Calculated properties

Q: What does DFT-PBEsol give for polar o-ZrO₂ co-doped on the cation sublattice with Mg (3.12%) and Mo (3.12%) (zero stress, single Zr₃₀MgMoO₆₄ SQS, lowest-energy unconstrained switching path found, 32 f.u. reversed) (remark: not checked against measurements)?
A: The ferroelectric switching barrier is 21.7 meV per formula unit.

Task: estimate the DFT-PBEsol result for polar o-HfO₂ co-doped on the cation sublattice with Ca (3.12%) and Ta (6.25%) (stress-free, single Hf₂₉Ta₂CaO₆₄ special quasirandom structure, collective polarization reversal through the Pbcm intermediate with oxygen crossing the cation planes) (remark: not checked against measurements).
Answer: ferroelectric switching barrier 163.7 meV per formula unit, E_reversed − E_initial (dopants fixed in place) -0.1 meV per formula unit and c-axis spontaneous polarization, half the polarization change on switching 67.7 μC/cm2

Q: What does DFT-PBEsol give for HfO₂:Sc (Pca2₁, 6.25% cation-site substitution, 1.56% of O sites vacant for charge balance) ((111) film, 0% biaxial strain, one Hf₃₀Sc₂O₆₃ SQS, lowest-barrier unconstrained switching path found, 32 f.u.) (remark: not checked against measurements)?
A: The ferroelectric switching barrier is 39.7 meV per formula unit.

Q: What does DFT-PBEsol give for wurtzite Al₀.₇₅Sc₀.₂₅N alloyed with Ca at 2.08% of the metal sites and O at 2.08% of the non-metal sites (zero stress, single Al₃₅Sc₁₂CaN₄₇O SQS, lowest-energy unconstrained switching path found, 48 f.u. reversed) (remark: not checked against measurements)?
A: The ferroelectric switching barrier is 73.5 meV per formula unit.

Q: What does DFT (r2SCAN) give for ZrO₂:In (Pca2₁, 6.25% cation-site substitution, 1.56% of O sites vacant for charge balance) (biaxially strained (0%) (001) film, single Zr₃₀In₂O₆₃ SQS, coherent polarization reversal, O-crossing path through Pbcm (cation planes traversed)) (remark: not checked against measurements)?
A: The ferroelectric switching barrier is 157.1 meV per formula unit, the E_reversed − E_initial (dopants fixed in place) is 10.9 meV per formula unit and the c-axis spontaneous polarization, half the polarization change on switching is 68.4 μC/cm2.

Q: What does r2SCAN+rVV10 give for HfO₂:Sc (Pca2₁, 12.5% cation-site substitution, 3.12% of O sites vacant for charge balance) ((111) film, +2% biaxial strain, one Hf₂₈Sc₄O₆₂ SQS, lowest-barrier unconstrained switching path found, 32 f.u.) (remark: not checked against measurements; the path passes a structure below both polar states)?
A: The ferroelectric switching barrier is 6.6 meV per formula unit.

Q: What does DFT-PBEsol give for Pca2_1 ZrO₂:(Y,Gd) with 3.12% Y and 3.12% Gd on the cation sublattice and 1.56% charge-compensating V_O on the O sublattice (0 GPa, one Zr₃₀YGdO₆₃ quasirandom supercell, spatially uniform +P to −P switching, tetragonal pathway) (remark: not checked against measurements)?
A: The ferroelectric switching barrier is 31.7 meV per formula unit, the E_reversed − E_initial (dopants fixed in place) is 15.5 meV per formula unit and the c-axis spontaneous polarization, half the polarization change on switching is 48.6 μC/cm2.

Task: estimate the DFT (r2SCAN) result for polar o-ZrO₂ co-doped on the cation sublattice with Y (6.25%) and Nb (6.25%) (biaxially strained (+2%) (001) film, single Zr₂₈Y₂Nb₂O₆₄ SQS, coherent polarization reversal, O-crossing path through Pbcm (cation planes traversed)) (remark: not checked against measurements).
Answer: ferroelectric switching barrier 155.4 meV per formula unit, E_reversed − E_initial (dopants fixed in place) 0.7 meV per formula unit and c-axis spontaneous polarization, half the polarization change on switching 74.3 μC/cm2

Q: What does r2SCAN+rVV10 give for polar orthorhombic (Pca21) HfO2 with La on 6.25% of the cation sites and compensating vacancies on 1.56% of the O sites ((111) film at -3% biaxial strain, one quasi-random Hf30La2O63 cell, uniform polarization reversal with oxygen crossing the cation planes, through Pbcm) (remark: not checked against measurements)?
A: The ferroelectric switching barrier is 126.5 meV per formula unit, the E_reversed − E_initial (dopants fixed in place) is 14.5 meV per formula unit, the c-axis spontaneous polarization, half the polarization change on switching is 63.0 μC/cm2 and the Ps (⊥ film plane) is 38.1 μC/cm2.

Q: What does DFT-PBEsol give for Mg/Zr co-substituted wurtzite-type AlN with cation fractions x_Mg = 25% and x_Zr = 25% and the dopants segregated into completely filled [0001] columns (free of stress, Al₂₄Mg₁₂Zr₁₂N₄₈ per cell, coherent 180° polarization switching through the hexagonal layered form) (remark: not checked against measurements)?
A: The ferroelectric switching barrier is 40.0 meV per formula unit, the E_reversed − E_initial (dopants fixed in place) is -1.6 meV per formula unit and the c-axis spontaneous polarization, half the polarization change on switching is 89.6 μC/cm2.

Task: estimate the DFT-PBEsol result for wurtzite Al₀.₆₇Sc₀.₃₃N co-doped with Zn (4.17% of cation sites) and Hf (4.17% of cation sites) (stress-free, one Al₂₈Sc₁₆Hf₂Zn₂N₄₈ SQS, homogeneous ferroelectric reversal along the path through the layered-hexagonal nonpolar reference) (remark: not checked against measurements).
Answer: ferroelectric switching barrier 34.7 meV per formula unit, E_reversed − E_initial (dopants fixed in place) 7.1 meV per formula unit and c-axis spontaneous polarization, half the polarization change on switching 102.1 μC/cm2

Task: estimate the DFT (r2SCAN) result for wurtzite GaN co-doped with Sr (4.17% of cation sites) and Hf (4.17% of cation sites) (stress-free, one Ga₄₄Sr₂Hf₂N₄₈ SQS, homogeneous ferroelectric reversal along the path through the layered-hexagonal nonpolar reference) (remark: not checked against measurements).
Answer: ferroelectric switching barrier 436.0 meV per formula unit, E_reversed − E_initial (dopants fixed in place) 6.4 meV per formula unit and c-axis spontaneous polarization, half the polarization change on switching 128.3 μC/cm2

Task: estimate the DFT-PBEsol result for wurtzite-structure GaN with 8.33% of its cation sites occupied by In ((0001) film, +2% biaxial strain, one Ga₄₄In₄N₄₈ SQS, lowest-barrier unconstrained switching path found, 48 f.u.) (remark: not checked against measurements).
Answer: ferroelectric switching barrier 100.1 meV per formula unit

Task: estimate the HSE06 on r2SCAN+rVV10 geometries result for polar orthorhombic (Pca21) HfO2 with Ba on 6.25% of the cation sites and compensating vacancies on 3.12% of the O sites ((001) film at -2% biaxial strain, one quasi-random Hf30Ba2O62 cell, lowest unconstrained path found for polarization reversal in 32 formula units) (remark: not checked against measurements; the path passes a structure below both polar states).
Answer: ferroelectric switching barrier 14.9 meV per formula unit

Task: estimate the r2SCAN+rVV10 result for ZrO₂:La (Pca2₁, 6.25% cation-site substitution, 1.56% of O sites vacant for charge balance) (biaxially strained (+2%) (111) film, single Zr₃₀La₂O₆₃ SQS, coherent polarization reversal through the tetragonal structure) (remark: not checked against measurements; the tetragonal structure is distorted).
Answer: ferroelectric switching barrier 33.5 meV per formula unit, E_reversed − E_initial (dopants fixed in place) 32.6 meV per formula unit, c-axis spontaneous polarization, half the polarization change on switching 39.0 μC/cm2 and Ps (⊥ film plane) 22.2 μC/cm2

Q: What does DFT (LDA) give for wurtzite Al0.75Sc0.25N with Ca on 2.08% of the cation sites and Si on 2.08% of the cation sites (stress-free, one quasi-random Al34Sc12SiCaN48 cell, lowest unconstrained path found for polarization reversal in 48 formula units) (remark: not checked against measurements)?
A: The ferroelectric switching barrier is 71.6 meV per formula unit.